Calculated properties

With rev-vdW-DF2, we obtain for the reaction Si2Cl6* → 2 SiCl3* on Si-terminated IrSi(011) (axes b < a < c) precovered with 7.6 Si per nm² (A = 1.57 nm²) (remark: this method missed its lab check on clean surfaces' barriers; only an estimate, as no saddle converged; the clean surface's value is doubtful; it binds differently on the clean surface) a change in transition-state energy from the clean surface, with both energies relative to the gas of 0.20 eV.
Calculations on the reaction N2O* → N2* + O* on Ru(0001) precovered with 1.3 PhEt per nm² (1.59 nm² cell, PhEt: ethylbenzene) with optB88-vdW//rev-vdW-DF2 (remark: the same calculation in rev-vdW-DF2 missed its lab check on clean surfaces' barriers; the clean surface's value is doubtful; the clean surface's cell may differ in width) yield a change in transition-state energy from the clean surface, with both energies relative to the gas of -0.16 eV.
Calculations on the splitting of surface-bound SiCl₄ into adsorbed SiCl₃ and one chlorine adatom on the silicon-terminated (112) face of tetragonal WSi₂ precovered with 2.4 oxygen atoms per square nanometer (A = 1.24 nm²) with rev-vdW-DF2 (remark: this method missed its lab check on clean surfaces' barriers; the layer has a lower arrangement that the search missed; counts from the reactant's rearranged layer; the top may be too high, as its layer is in a higher form than the reactant's; the clean surface's value is doubtful; it binds differently on the clean surface) yield a change in transition-state energy from the clean surface, with both energies relative to the gas of 0.42 eV.
With RPBE//rev-vdW-DF2, we obtain for N₂O* → NO* + N* on EtCp-precovered Rh(111) (1.9 EtCp/nm²) (A = 1.57 nm²) (remark: the clean surface's cell may differ in width) a change in transition-state energy from the clean surface, with both energies relative to the gas of -0.15 eV.
Calculations on the reaction MoCp(CO)2(NO)* → MoCp(CO)2* + NO* on Mo(321) precovered with 6.6 CO per nm² (1.67 nm² cell) with r²SCAN+rVV10//rev-vdW-DF2 (remark: the same calculation in rev-vdW-DF2 missed its lab check on clean surfaces' barriers; the saddle has no imaginary mode on a rigid slab; the layer rearranges into a higher form than its reference, and a lower one may exist; the clean surface's value is doubtful) yield a change in transition-state energy from the clean surface, with both energies relative to the gas of 1.88 eV.
With rev-vdW-DF2, we obtain for the reaction Ir(CH2CHCHCH2)(Cp)* + O* → Ir(cyclo[CCHCHCHCH])(CH2CHCHCH2)* + OH* on Ir(211) precovered with 7.7 O per nm² (1.82 nm² cell) (remark: this method missed its lab check on clean surfaces' barriers; the clean surface's cell may differ in width) a change in transition-state energy from the clean surface, with both energies relative to the gas of 2.93 eV.
With RPBE//rev-vdW-DF2, we obtain for the reaction Ni(tmeda)Cl2* → Ni(CH3N(CH2)CH2CH2N(CH3)CH3)Cl2* + H* on Ni/Si-terminated NiSi(111) precovered with 5.2 Cl per nm² (1.54 nm² cell, tmeda: tetramethylethylenediamine) (remark: the layer rearranges into a higher form than its reference, and a lower one may exist; the search may have missed a lower arrangement of the layer; may be bound too weakly, as this method favours another spin; it binds differently on the clean surface) a change in transition-state energy from the clean surface, with both energies relative to the gas of 1.81 eV.
With rev-vdW-DF2, we obtain for Ni(CO)₄* → Ni(CO)₃* + CO* on NiSi₂(111) with Si termination and a CH₃ precoverage of 5.2 per nm² (A = 1.15 nm²) (remark: this method missed its lab check on clean surfaces' barriers; it binds differently on the clean surface) a change in transition-state energy from the clean surface, with both energies relative to the gas of 0.13 eV.
Calculations on the reaction SiHI2* → SiI2* + H* on Si-terminated Mo3Si(110) precovered with 14.8 F per nm² (1.35 nm² cell) with RPBE//rev-vdW-DF2 (remark: the layer has a lower arrangement that the search missed; the surface itself rearranges; the layer rearranges into a higher form than its reference, and a lower one may exist; may include a further rebuilding of the surface) yield a change in transition-state energy from the clean surface, with both energies relative to the gas of 2.36 eV.
Calculations on TaI₅* dissociation to TaI₄* + I* over Si-precovered, Si-terminated TaSi₂(10-12) (11.8 adatoms/nm²) (A = 1.53 nm²) with rev-vdW-DF2 (remark: this method missed its lab check on clean surfaces' barriers; the saddle has no imaginary mode on a rigid slab; the clean surface was searched harder than the layer; the clean surface's value is doubtful) yield a change in transition-state energy from the clean surface, with both energies relative to the gas of 0.57 eV.
Calculations on the reaction Rh(Cp)* → Rh(cyclo[CCHCHCHCH])* + H* on Si-terminated MnP-type RhSi(011) (axes b < a < c) precovered with 15.2 Si per nm² (1.58 nm² cell) with RPBE//rev-vdW-DF2 (remark: the surface itself rearranges; it binds differently on the clean surface) yield a change in transition-state energy from the clean surface, with both energies relative to the gas of -0.45 eV.
Calculations on SiH₃N(CH₃)₂(ads) → SiH₂N(CH₃)₂(ads) + H(ads) on Si-terminated CoSi₂(111), iPr-dad-precovered at 0.7 nm⁻² (1.49 nm² cell, iPr-dad: 1,4-diisopropyl-1,4-diazabutadiene) with rev-vdW-DF2 (remark: this method missed its lab check on clean surfaces' barriers; the clean surface was searched harder than the layer; the saddle is mainly another motion than the bond's breaking; the clean surface's cell may differ in width; the clean surface's value is doubtful) yield a change in transition-state energy from the clean surface, with both energies relative to the gas of 0.17 eV.